| formula | case | functional | remark | result |
|---|---|---|---|---|
| bilayer of GaSe-type Ga2SeTe (Se-Ga-Ga-Te from the bottom) on SnSe2 sliding from AbC AccA to AbC BaaB stacking | sites labeled bottom to top, uppercase for anions and lowercase for cations, strained to the same lattice parameter | LDA | not checked against measurements; rough, as the gap is nearly or fully closed | change in the electrostatic potential step (vacuum above minus below) 27.0 mV; switchable 2D polarization (half the magnitude of the change in the vertical dipole per area) 0.120 pC/m; sliding barrier (out of AbC BaaB stacking) 19.72 meV per unit cell; sliding barrier per area (out of AbC BaaB stacking) 1.561 meV/Å²; sliding barrier (out of AbC AccA stacking) 19.47 meV per unit cell; peak interlayer shear stress (out of AbC BaaB stacking) 392 MPa |
| an antiparallel bilayer of MgCl2 sliding from AbC AcB to AbC BaC stacking | sites lettered from the bottom, anions in capitals | HSE06-D3(BJ) on r2SCAN+rVV10 geometries | not checked against measurements | change in the electrostatic potential step (vacuum above minus below) 19.1 mV; switchable 2D polarization (half the magnitude of the change in the vertical dipole per area) 0.084 pC/m |
| bilayer of SnSSe (S-Sn-Se from the bottom) on GaSe sliding from AbbA BaC to AbbA CbA stacking | sites labeled bottom to top, uppercase for anions and lowercase for cations, strained to the same lattice parameter | HSE06-D3(BJ) on r2SCAN+rVV10 geometries | not checked against measurements | change in the electrostatic potential step (vacuum above minus below) 1.6 mV; switchable 2D polarization (half the magnitude of the change in the vertical dipole per area) 0.007 pC/m |
| HfSSe/SnS2 van der Waals bilayer sliding from AbC AbC to AbC BcA stacking, upper HfSSe layer with S facing SnS2, Se facing vacuum and Hf in between | sites labeled bottom to top, uppercase for anions and lowercase for cations, strained to the same lattice parameter | HSE06-D3(BJ) on r2SCAN+rVV10 geometries | not checked against measurements | change in the electrostatic potential step (vacuum above minus below) 6.7 mV; switchable 2D polarization (half the magnitude of the change in the vertical dipole per area) 0.029 pC/m |
| parallel bilayer of CdI2-type ZnCl2 on GaS sliding from AbbA BcA to AbbA CaB stacking | sites labeled bottom to top, uppercase for anions and lowercase for cations, strained to the same lattice parameter | HSE06-D3(BJ) on r2SCAN+rVV10 geometries | not checked against measurements | change in the electrostatic potential step (vacuum above minus below) 0.8 mV; switchable 2D polarization (half the magnitude of the change in the vertical dipole per area) 0.003 pC/m |